Calculated properties

Task: estimate the ωB97M-V/C-PCM//B3LYP-D4 result for the Si-O bond-breaking step in wet etching of SiO2 (modeled by the SiF3-OSi(OH)3 cluster) by liquid water (associative path, 1 extra explicit water, pure water) (remark: this method missed its lab check; the vibrations don't confirm a saddle).
Answer: effective activation Gibbs energy at 25 °C (maximum rise above the lowest preceding minimum, reactants included) 58.7 kJ mol⁻¹ and log10 of the Eyring rate constant per bond (s⁻¹) in pure water at 25 °C 2.5

Q: What does HISS give for oxygen-vacancy–hydrogen complex near the interface of an amorphous Al2O3 film on amorphous SiO2 (z = 2.6 Å into amorphous Al2O3, with z = 0 at interface 1) (remark: one site in one model; a metastable level in HSE06; includes a wider rearrangement of the stack; an unsure charge correction; the same calculation in HSE06 missed its lab check)?
A: The (0/-1) charge transition level above the VBM of amorphous Al2O3 is 5.06 eV.

Q: What does RPBE on rescaled r²SCAN geometries give for a free-standing 0.93 nm diameter [010] nanowire of Ru2Si [Pnma] (21 atoms per repeat, as Ru14Si7, 300 K, current along the wire) (remark: not checked against measurements; functionals differ widely on its moments)?
A: The ballistic quantum conductance at ΔE_F = -0.2 eV is 5.70 G₀, the ballistic quantum conductance at ΔE_F = -0.1 eV is 5.12 G₀, the ballistic quantum conductance at ΔE_F = +0.1 eV is 3.58 G₀ and the ballistic quantum conductance at ΔE_F = +0.2 eV is 3.78 G₀.

Q: What does one-shot HSE06 on r²SCAN+rVV10 orbitals and geometries give for a freestanding (110)-oriented monoclinic Hf0.5Zr0.5O2 (P21/c) thin film with a thickness of 8 cation layers (alternating Hf/Zr layers, coverage of 3 HF per 38 Å² surface cell on each side) (remark: not checked against measurements)?
A: The surface energy per unit area (mean of both faces, relative to the crystal and free HF at 0 K) is -0.86 J/m², the E_rel w.r.t. monoclinic P21/c bulk and HF(g) at 0 K is -257.1 meV per cation, the bulk energy difference ΔE, parent phase minus monoclinic (P21/c) phase is 0.1 meV per cation and the ΔE per adsorbed HF with respect to the clean film (negative when adsorption is favored) is -1.833 eV.

Task: estimate the ωB97M-V/C-PCM//B3LYP-D4 result for the aqueous cleavage of the Si-H bond of Si(SiH3)(OH)2-H (a cluster model of silicon) by F⁻ with NH4⁺ (3 further explicit waters, etchant at 1 mol/L, its parts already together, associative path) (remark: this method missed its lab check; the change with temperature is unreliable).
Answer: common logarithm of the transition-state theory (TST) rate per bond per second with 1 molar pre-associated etchant at 80 °C 2.4

Q: What does r2SCAN meta-GGA give for a complex of a Ga vacancy and a S substitutional on O in β-Ga2O3 [C2/m, No. 12] (on the 4-fold O-coordinated Ga site (mean Ga–O 1.84 Å) and the 4-fold Ga-coordinated O site (mean O–Ga 2.01 Å), magnetic moment 1 μB in the +2 charge state and 0 μB in the +1 state, metastable configuration for charges +2 and +1) (remark: it has rearranged away from the named sites; one charge is never the lowest (negative U); the same atoms are lower as another defect; such energies were too low in their lab check)?
A: The photon energy of vertical emission on electron capture at charge +2, if radiative is 0.95 eV.

Q: What does r²SCAN molecular dynamics give for the recoil ejection of Hf from the surface of amorphous HfO2 with 6.7 OH per nm², then modified (OH replaced by Br: 3.3 per nm²) (kick along the outward normal to the Hf atom, which has 5 Hf-O and 2 Hf-Br bonds to the surface and lies 3.55 Å below the highest atom, 1.19 nm² cell at 0 K, one trajectory after a recoil of 22.43 eV, the departing fragment being the kicked atoms with any ligands that hung on them, less any that have broken away) (remark: may be off, as the trajectory didn't conserve energy well; a learned potential made the glass)?
A: The F_max, restoring force on the departing fragment is 8.88 eV/Å and the elevation gain of the outgoing fragment where the pull-back force peaks is 3.40 Å.

Task: estimate the PBE0-D3(BJ)//ωB97X-D3(BJ) result for the product complex of the gas-phase ligand exchange Nb((CH3)3CN)(N(CH3)2)3 + SiH(CH3)3 → NbH((CH3)3CN)(N(CH3)2)2 + Si(CH3)3(N(CH3)2) (S = 0) (remark: not checked against measurements).
Answer: ΔH(298 K) relative to separated reactants 2.2 kJ mol⁻¹

Q: What does r²SCAN-D4//ωB97X-D3(BJ) give for the reactant complex of the gas-phase ligand exchange MoH2(EtCp)2 + Al(CH3)3 → MoH(EtCp)2(CH3) + AlH(CH3)2 (S = 0) (remark: not checked against measurements)?
A: The ΔH(298 K) relative to separated reactants is -66.7 kJ mol⁻¹.

Task: estimate the PBEsol ΔSCF on HSE06 geometries result for a Si atom (bonded to 3 O at 1.62 to 1.65 Å and 1 C at 1.83 Å; bonded to the added C; 3.2 Å into the amorphous SiO2 from the interface) at a Si dangling bond (backed by three O) with added CH3 (charge 0; 2.8 Å into the amorphous SiO2 from the interface) in a stack of SiO2 on Si(001) (remark: atoms' shifts narrowly missed their lab check; one small model of the interface; the frozen core made Si's shifts 12% too large in test molecules).
Answer: E_B(Si 2p, with defect) − E_B(Si 2p, same atom without defect) -0.28 eV, Si 2p binding-energy shift excluding final-state screening, vs. the same atom with no defect -0.19 eV and core-hole screening contribution to the Si 2p shift with respect to the same atom in the absence of the defect -0.09 eV

Q: What does HSE06 hybrid DFT give for a complex of a Si substitutional on In and an O substitutional on P in cubic InP [F-43m, No. 216] (charge +1, spin 1/2, about Cs symmetry, nucleus: In with 3 P at 2.54 to 2.56 Å, with the most spin, mean of 2 alike) (remark: this charge is never the stable one; the isotropic part lacks core polarization)?
A: The A_iso(¹¹⁵In) is 916 MHz and the anisotropic ¹¹⁵In hyperfine interaction constant b (A∥ = a + 2b) is 68.2 MHz.

Q: What does rev-vdW-DF2 give for adsorbed HCOOH on Rh(211) (cyclopentadienyl precoverage 1.7 nm⁻²) (simulation cell of 1.78 nm² in the surface plane) (remark: this method missed its lab check on clean surfaces; the search may have missed a lower arrangement of the layer; the clean surface's cell may differ in width)?
A: The change in adsorbate binding energy from the clean surface (positive = weakened, negative = strengthened) is 0.01 eV.

Q: What does G0W0@ωB97X-D3(BJ)//ωB97X-D3(BJ) give for gaseous PO2Br (name: bromodioxophosphorus)?
A: The binding energy of occupied level 1 counted down from the HOMO, degenerate levels counted once is 12.0 eV, the binding energy of occupied level 2 counted down from the HOMO, degenerate levels counted once is 12.7 eV, the binding energy of occupied level 3 counted down from the HOMO, degenerate levels counted once is 13.1 eV, the binding energy of occupied level 4 counted down from the HOMO, degenerate levels counted once is 13.1 eV, the binding energy of occupied level 5 counted down from the HOMO, degenerate levels counted once is 13.5 eV and the binding energy of occupied level 6 counted down from the HOMO, degenerate levels counted once is 15.5 eV.

Task: estimate the PBEsol on r²SCAN geometries result for vacancy-mediated Ti diffusion in trigonal N1 Nb2 [P-31m, No. 162] (replacing niobium, with a niobium-site vacancy as its partner) (remark: not checked against measurements).
Answer: vacancy–solute binding energy, positive for attraction -0.01 eV

Task: estimate the PBEsol ΔSCF on r²SCAN geometries result for a complex of a F interstitial and a Ti substitutional on Zr in monoclinic ZrO2 [P2_1/c, No. 14] (charge -1, atom: O with 3 Zr at 2.10 to 2.20 Å and 1 Ti at 2.56 Å, 2.6 Å from the defect) (remark: such values missed their lab check).
Answer: O 1s core-level shift relative to the same site in the perfect crystal -0.49 eV and O 1s BE shift referenced to the mean over O sites in the pristine host -0.27 eV

Q: What does DFT-LDA give for polar orthorhombic (Pca21) HfO2 with C on 3.12% of the anion sites and compensating vacancies on 3.12% of the O sites (stress-free, Hf32C2O60 cell) (remark: not checked against measurements)?
A: The VRH bulk modulus is 233 GPa and the VRH shear modulus is 111 GPa.